monoclinic In$_3$GaAs$_3$Sb (space group Pm); SOGGA; cell volume per atom 28 Å³ per atom
Ru5Si (space group Cmmm); r²SCAN; cell volume per atom 13 Å³ per atom
triclinic Cd$_2$Si$_3$GeO$_{10}$ (space group P$\bar{1}$); r²SCAN; cell volume per atom 10 Å³ per atom
trigonal Ba$_3$SnTi$_2$O$_9$ (space group P$\bar{3}$m1); HSE06; cell volume per atom 13 Å³ per atom
rhombohedral Na$_2$MnSnBr$_6$ (space group R3); r²SCAN; cell volume per atom 30 Å³ per atom
Mg4NiGa (space group I422); r²SCAN; cell volume per atom 18 Å³ per atom
trigonal InGa$_2$Al$_3$As$_6$ (space group P3m1), +1.5% biaxial strain in the (0001) plane; PBEsol; cell volume per atom 24 Å³ per atom
orthorhombic BaAgIn$_2$Ge (space group Imm2); HSE06; cell volume per atom 26 Å³ per atom
monoclinic Ca$_3$Al$_2$As$_4$ (space group C2/c); PET-MAD-S 1.6 (machine-learned potential); cell volume per atom 24 Å³ per atom
BaIr2Ni (space group R3m); LDA; cell volume per atom 21 Å³ per atom
orthorhombic Al$_3$NPAs (space group Imm2), -0.5% uniaxial strain along [010]; vdW-DF-C09; cell volume per atom 17 Å³ per atom
LiFeBr4 (space group I-4); PBEsol; cell volume per atom 30 Å³ per atom